Calculated properties

[rev-vdW-DF2] SnCdO2 (space group P4/nmm), on the lattice of SnZnO2: ⟨dNN⟩ = 2.173 Å, Cd-site bond length averaged over the 4 nearest neighbours = 2.131 Å
[PBEsol] CSi5 (space group I-4m2), +0.75% [100]/[001] shear strain: ⟨dNN⟩ = 2.158 Å, smallest first-neighbour distance of silicon = 2.032 Å, longest Si bond length in the first coordination shell = 2.300 Å
[PBE] Nb3CN2 (space group P-6m2), -4.5% biaxial (0001) strain at constant perpendicular cell length: ⟨dNN⟩ = 2.175 Å, smallest first-neighbour distance of carbon = 2.180 Å, longest C bond length in the first coordination shell = 2.180 Å
[PBE] PbSnSTe (space group Pmmn), +2.4% uniaxial strain along [001], other dimensions held: ⟨dNN⟩ = 2.999 Å, smallest first-neighbour distance of sulfur = 2.863 Å
[LDA] GePt3S4 (space group Pmmm), with the lattice vectors of SnPt3S4: ⟨dNN⟩ = 2.344 Å, Ge-site bond length averaged over the 4 nearest neighbours = 2.558 Å
[PBEsol] InGaAl2N4 (space group P-42m), +1% biaxial (001) strain at constant perpendicular cell length: ⟨dNN⟩ = 1.958 Å, smallest first-neighbour distance of aluminum = 1.926 Å, longest Al bond length in the first coordination shell = 1.926 Å
[PBEsol] TiMo (space group Cmmm), +2.25% shear strain between [100] and [010]: ⟨dNN⟩ = 2.639 Å, smallest first-neighbour distance of molybdenum = 2.639 Å, longest Mo bond length in the first coordination shell = 3.141 Å
[PBE+D3(BJ)] In2SeS (space group P-6m2): ⟨dNN⟩ = 2.592 Å, a = 3.950 Å, In-site bond length averaged over the 4 nearest neighbours = 2.640 Å
[PBEsol] zirconium nickel tin (space group F-43m), with the lattice vectors of ZrPtSn: ⟨dNN⟩ = 2.744 Å, Ni-site bond length averaged over the 8 nearest neighbours = 2.744 Å
[PBE] Sr2RuSnO6 (space group I4/m), +1% biaxial (100) strain at constant perpendicular cell length (remark: not the ground state): ⟨dNN⟩ = 2.145 Å, smallest first-neighbour distance of ruthenium = 1.997 Å, longest Ru bond length in the first coordination shell = 2.051 Å
[PBEsol] Pt3PdGeSi3 (space group Pm), +4.5% biaxial (100) strain at constant perpendicular cell length: ⟨dNN⟩ = 2.457 Å, smallest first-neighbour distance of palladium = 2.457 Å, longest Pd bond length in the first coordination shell = 3.161 Å
[PBEsol] Al2NP (space group Cm), on the lattice of Ga2NP: ⟨dNN⟩ = 2.055 Å
[PBE] ZrSnTe4, 2D form, under an in-plane biaxial strain of -1%: ⟨dNN⟩ = 2.916 Å, out-of-plane distance between the outermost atoms = 3.608 Å, smallest first-neighbour distance of zirconium = 2.903 Å, longest Zr bond length in the first coordination shell = 2.913 Å
[PBE] Sc4InN5 (space group Immm), +1.6% biaxial (010) strain at constant perpendicular cell length: ⟨dNN⟩ = 2.267 Å, smallest first-neighbour distance of indium = 2.279 Å, longest In bond length in the first coordination shell = 2.389 Å
[PBE] Mg2HgZnO4 (space group P4mm), +1.2% [110]/[001] shear strain: ⟨dNN⟩ = 2.069 Å, smallest first-neighbour distance of magnesium = 2.009 Å, longest Mg bond length in the first coordination shell = 2.146 Å
[PBEsol] Fe2Ni5 (space group R-3m), +1.5% biaxial strain in the (11-20) plane, other dimensions held: ⟨dNN⟩ = 2.459 Å, smallest first-neighbour distance of iron = 2.459 Å, longest Fe bond length in the first coordination shell = 2.615 Å
[PBE] SnSi3O8 (space group P2/m), with the lattice vectors of GeSi3O8: ⟨dNN⟩ = 1.784 Å, Sn-site bond length averaged over the 6 nearest neighbours = 1.991 Å
[PBEsol] WMoO6 (space group P21), uniaxial strain ∥ [010]: +3%, transverse dimensions constant: ⟨dNN⟩ = 1.787 Å
[PBE] strontium hafnate (space group Cmcm), uniaxial strain ∥ [100]: +1%, transverse dimensions constant: ⟨dNN⟩ = 2.201 Å, smallest first-neighbour distance of oxygen = 2.085 Å, longest O bond length in the first coordination shell = 2.108 Å
[PBE] B2NP (space group R3m), +2% biaxial (0001) strain at constant perpendicular cell length: ⟨dNN⟩ = 1.711 Å, smallest first-neighbour distance of nitrogen = 1.589 Å, longest N bond length in the first coordination shell = 1.788 Å
[PBEsol] ReMoO6 (space group P4mm) (remark: doubtful): ⟨dNN⟩ = 1.841 Å, Re-site bond length averaged over the 5 nearest neighbours = 1.863 Å
[PBE] HfTi3 (space group P4/mmm), +6.75% [110]/[001] shear strain: ⟨dNN⟩ = 2.838 Å, smallest first-neighbour distance of titanium = 2.807 Å, longest Ti bond length in the first coordination shell = 3.156 Å
[PBE+D3(BJ)] ice VIII (water) (space group I41/amd), +1% biaxial (001) strain at constant perpendicular cell length: ⟨dNN⟩ = 0.990 Å
[r2SCAN] Cd6SeSTe4 (space group P3), uniaxial strain ∥ [1-100]: +2.4%, transverse dimensions constant: ⟨dNN⟩ = 2.708 Å, smallest first-neighbour distance of sulfur = 2.573 Å, longest S bond length in the first coordination shell = 2.626 Å
[PBE] purple gold (AuAl2), uniaxial strain ∥ [001]: +1.6%, transverse dimensions constant: ⟨dNN⟩ = 2.637 Å, smallest first-neighbour distance of aluminum = 2.637 Å, longest Al bond length in the first coordination shell = 2.637 Å
[r2SCAN] hcp iridium (space group P63/mmc), +2% biaxial (0001) strain at constant perpendicular cell length: ⟨dNN⟩ = 2.739 Å, smallest first-neighbour distance of iridium = 2.739 Å, longest Ir bond length in the first coordination shell = 2.790 Å
[rev-vdW-DF2] CrPF (space group P-6m2), with the lattice vectors of WPF: ⟨dNN⟩ = 2.221 Å, average distance from the Cr site to its first coordination shell = 2.425 Å
[PBEsol] K3TaNb2O9 (space group P4/mmm), +1.12% [001]/[110] shear strain: ⟨dNN⟩ = 2.119 Å, smallest first-neighbour distance of niobium = 1.907 Å, longest Nb bond length in the first coordination shell = 2.084 Å
[PBEsol] V3S2Se4, 2D form, with the lattice vectors of Sn3S2Se4: ⟨dNN⟩ = 2.388 Å, out-of-plane distance between the outermost atoms = 2.820 Å, V-site bond length averaged over the 6 nearest neighbours = 2.529 Å
[PBEsol] Y2GeSiO7 (space group Cm), with the lattice vectors of In2GeSiO7: ⟨dNN⟩ = 1.756 Å, Y-site bond length averaged over the 6 nearest neighbours = 2.205 Å
[PBEsol] Mn2CuZn (space group P4/mmm), with the lattice vectors of Mn2AuZn: ⟨dNN⟩ = 2.633 Å, Cu-site bond length averaged over the 14 nearest neighbours = 2.805 Å
[rev-vdW-DF2] TaMoSTe3 (space group P3m1), +2.25% [1-100]/[0001] shear strain: ⟨dNN⟩ = 2.656 Å, smallest first-neighbour distance of sulfur = 2.474 Å, longest S bond length in the first coordination shell = 2.484 Å